near-interface O vacancy with 2 N substituted for 2 O beside it, for amorphous La$_{2}$O$_{3}$ on amorphous SiO$_{2}$, within non-crystalline La$_{2}$O$_{3}$, 1.8 Å from interface no. 1 by HSE (remark: one site in one model; a metastable level; the glass itself may hold the carrier; a lower electronic state wasn't relaxed; the defect moves or rebonds away from this site; includes a wider rearrangement of the stack; this method missed its lab check) => -1/-2 trap level above the valence band edge of amorphous La$_{2}$O$_{3}$ 4.45 eV
an O vacancy near the interface of amorphous La2O3 on amorphous HfO2, 5.2 Å into the amorphous HfO2 from interface 2, at a site bonded to 3 Hf by r²SCAN (remark: one site in one model; the glass itself may hold the carrier; the same calculation in HSE06 missed its lab check) => -1/-2 trap level above the valence band edge of amorphous La$_{2}$O$_{3}$ 3.60 eV